| crystal | symmetry | system | functional | remark | result |
|---|---|---|---|---|---|
| NbMoSe₃Te | P3m1 | neutral Mo_Se center (site 2 of 3), +0.8% biaxial strain in the (0001) plane of the ordered structure, 24-atom supercell, referenced to the pure elements | r2SCAN+rVV10 | doubtful: it includes the strain energy of another functional's geometry | defect formation energy 3.76 eV |
| InGa₂P₃ (010) surface | Imm2 | 11.8 Å thick | DFT-PBE | doubtful: it includes the strain energy of another functional's geometry | surface energy 0.73 J/m² |
| GeSc2SeTeS2 | Imm2 | - | DFT-PBEsol | doubtful: the gap is so narrow that the bands may be inverted | mean electron mass 0.35 electron masses |
| manganese monotelluride (MnTe) | P-3m1 | Fe_Mn center, -3% biaxial strain in the (0001) plane, 1/18 doping | DFT-PBE | - | substitution energy 0.75 eV |
| TaSi | P63/mmc | (0001) surface, 14.8 Å film | DFT (LDA) | - | calculated band gap 0.00 eV |
| Ba2Sr2BiSb | Imm2 | - | DFT-PBE | doubtful: it includes the strain energy of another functional's geometry | energy of mixing from Ba4BiSb and Sr4BiSb in the I4mm structure 15.38 meV/atom |
| LiIn | Pm-3m | - | optB86b-vdW | - | density of states within about 0.2 eV of the Fermi level 0.304 states/eV per atom; mean Fermi velocity 12.18 10⁵ m/s |
| ordered In₀.₅Ga₀.₅S | R3m | sheet, number of layers: 2 | rev-vdW-DF2 | - | mean electron mass 0.21 electron masses |
| Fe2PdNi | P4/mmm | - | DFT-PBEsol | - | lattice constant a 3.615 Å; lattice constant c 3.677 Å |
| γ-Y2Si2O7 | P21/c | - | HSE06@PBE | - | calculated smallest direct gap 6.880 eV |
| Pd₃B (001) surface | Pnma | 7.2 Å thick | DFT-PBEsol | - | density of states within about 0.2 eV of the Fermi level 0.353 states/eV per atom |
| bismuth antimonide (BiSb) | P2/m | (001)-oriented surface, 6.4 Å thick | DFT-PBEsol | - | mean distance to the nearest neighbour 2.896 Å; distance between the film's outermost nuclei 2.961 Å; shortest distance between two atoms 2.816 Å |
| TiTaSi4 | Amm2 | (010) surface, 3.5 Å film | DFT-PBEsol | - | surface energy 2.25 J/m² |
| Hf₃VSe₈ | - | sheet | DFT-PBEsol | doubtful | lattice constant a 7.199 Å; height between the outermost atoms 3.267 Å |
| Li₂Ga₂SiGe | P-4m2 | - | DFT-PBEsol | - | density of states within about 0.4 eV of the Fermi level 0.055 states/eV per atom; shear modulus (Hill average) 41.92 GPa; Young's modulus (Hill average) 101.9 GPa; energy of mixing from LiGaSi and LiGaGe in the F-43m structure 1.593 meV/atom; longitudinal speed of sound in a polycrystal 5.321 km/s; transverse speed of sound in a polycrystal 3.205 km/s |
| HfSn₂S₅Se | Cm | - | PBE+D3(BJ) | - | mean electron mass 0.85 electron masses |
| magnesium germanium nitride (MgGeN₂) | R-3m | neutral V_Mg center, supercell size: 28 atoms, reference: pure elements | PBE+D3(BJ) | doubtful: it includes the strain energy of another functional's geometry | defect formation energy 5.28 eV |
| Ge₂Si₅ | Imm2 | neutral Cuᵢ center, in the silicon-rich limit, using a cell of 28 atoms | DFT (LDA) | doubtful: it includes the strain energy of another functional's geometry | defect formation energy 1.16 eV |
| MoSeTe | Cm | - | PET-OMAD-S+D3(BJ) (machine-learned potential) | without LO-TO splitting | top optical phonon 326 cm⁻¹ |
| InGaSe2 | P-3m1 | sheet, 1 layer | DFT (LDA) | doubtful | ionization potential 6.28 eV |
| Cd₅Hg₂SeTe₆ | Imm2 | P_Te center (site 1 of 3), substituted fraction x = 1/12 | DFT-r2SCAN | - | substitution energy 1.53 eV |
| CoNiB₂ (010) surface | Amm2 | 5.8 Å thick | DFT (LDA) | doubtful: it includes the strain energy of another functional's geometry | surface energy 3.37 J/m² |
| ordered Ge₀.₂₅Si₀.₇₅O₂ | Immm | neutral V_Si center (site 1 of 2), supercell size: 48 atoms, reference: pure elements | DFT-r2SCAN | - | defect formation energy 15.42 eV |
| wurtzite aluminum monophosphide (11-20) surface | P6₃mc | 7.8 Å thick | rSCAN | doubtful: it includes the strain energy of another functional's geometry | surface energy 0.93 J/m² |